Simulation summary

tetragonal CdMgS<sub>2</sub> (P-4m2, no. 115) by G0W0 with spin-orbit coupling → computed VBM–CBM gap 3.77 eV
rhombohedral Mg<sub>5</sub>SeS<sub>4</sub> (R-3m, no. 166) by DD-RSH-CAM with spin-orbit coupling → computed VBM–CBM gap 3.36 eV
Ag2ZnSiTe3S (Cm) by HSE06 hybrid DFT → computed VBM–CBM gap 0.96 eV
triclinic LaSeS<sub>5</sub> (P1, no. 1) by HSE06 hybrid DFT → computed VBM–CBM gap 1.92 eV
monoclinic WMnYKO<sub>6</sub> (P2<sub>1</sub>, no. 4) by HSE06 hybrid DFT → computed VBM–CBM gap 3.36 eV
normal spinel Ga<sub>2</sub>CoO<sub>4</sub> by r2SCAN+U+rVV10 → computed VBM–CBM gap 2.62 eV; vs experimental value: band gap 3.55 eV (spinel)
tetragonal Zn<sub>4</sub>MgSe<sub>5</sub> (I-4, no. 82) by r2SCAN meta-GGA → computed VBM–CBM gap 2.15 eV
cubic PtBiS (P2<sub>1</sub>3, no. 198) by HSE06 hybrid DFT → computed VBM–CBM gap 0.00 eV
HfZr2Fe9 (P3m1) by r2SCAN meta-GGA → computed VBM–CBM gap 0.00 eV
tetragonal Ga<sub>2</sub>InAu<sub>3</sub>Se<sub>6</sub> (I-4, no. 82) by HSE06+D3 → computed VBM–CBM gap 0.23 eV
tetragonal AlHg<sub>2</sub>AgSe<sub>4</sub> (I-4, no. 82) by HSE06 hybrid DFT → computed VBM–CBM gap 0.92 eV
monoclinic TaZr<sub>2</sub>Te<sub>6</sub> (C2/m, no. 12) by r2SCAN+rVV10 → computed VBM–CBM gap 0.00 eV
Cs8Au8OsI15Br8 (Cm) by HSE06 hybrid DFT → computed VBM–CBM gap 0.56 eV
triclinic Na<sub>2</sub>KP<sub>3</sub>O<sub>9</sub> (P-1, no. 2) by HSE06 hybrid DFT → computed VBM–CBM gap 7.16 eV
rhombohedral Ga<sub>2</sub>Ca<sub>3</sub>S<sub>6</sub> (R-3m, no. 166) by DD-RSH-CAM with spin-orbit coupling → computed VBM–CBM gap 2.34 eV
monoclinic Al<sub>2</sub>Ca<sub>3</sub>As<sub>4</sub> (C2/c, no. 15) by r2SCAN meta-GGA → computed VBM–CBM gap 1.44 eV
orthorhombic Ta<sub>3</sub>NaN<sub>5</sub> (Cmcm, no. 63) by r2SCAN meta-GGA → computed VBM–CBM gap 0.00 eV
Pb2CdTeO6 (C2/c) by HSE06 hybrid DFT → computed VBM–CBM gap 3.25 eV
orthorhombic Co<sub>4</sub>GeB (Pnma, no. 62) by r2SCAN meta-GGA → computed VBM–CBM gap 0.00 eV
monoclinic Zn<sub>22</sub>Ni<sub>3</sub> (C2/m, no. 12) by r2SCAN meta-GGA → computed VBM–CBM gap 0.00 eV
Ge3Si13 (P1) by HSE06 hybrid DFT → computed VBM–CBM gap 1.10 eV
tetragonal ZnCdMg<sub>2</sub>Te<sub>4</sub> (I-42m, no. 121) by G0W0 with spin-orbit coupling → computed VBM–CBM gap 2.69 eV
monoclinic MgSnAs<sub>2</sub>O<sub>8</sub> (C2/m, no. 12) by HSE06 hybrid DFT → computed VBM–CBM gap 3.80 eV
orthorhombic Ti<sub>24</sub>Zn<sub>11</sub>PbO<sub>60</sub> (Imm2, no. 44) by HSE06 hybrid DFT → computed VBM–CBM gap 3.77 eV
triclinic Ti<sub>7</sub>TaC<sub>16</sub>O<sub>48</sub> (P-1, no. 2) by HSE06 hybrid DFT → computed VBM–CBM gap 0.00 eV
orthorhombic SnTi<sub>5</sub> (Cmmm, no. 65) by r2SCAN meta-GGA → computed VBM–CBM gap 0.00 eV
trigonal ZrLi<sub>2</sub>I<sub>6</sub> (P-31m, no. 162) by HSE06 hybrid DFT → computed VBM–CBM gap 2.58 eV
orthorhombic AuNa<sub>2</sub>Sb (Cmcm, no. 63) by HSE06 hybrid DFT → computed VBM–CBM gap 0.67 eV
tetragonal ZrOTe (P4/nmm, no. 129) by HSE06 hybrid DFT → computed VBM–CBM gap 1.34 eV
tetragonal Al<sub>2</sub>SeO<sub>6</sub> (P4<sub>2</sub>/mnm, no. 136) by HSEsol → computed VBM–CBM gap 3.93 eV
SrPt4Si4 (I422) by r2SCAN meta-GGA → computed VBM–CBM gap 0.00 eV
orthorhombic HgMg<sub>2</sub>S<sub>3</sub> (Fdd2, no. 43) by HSE06 hybrid DFT → computed VBM–CBM gap 2.75 eV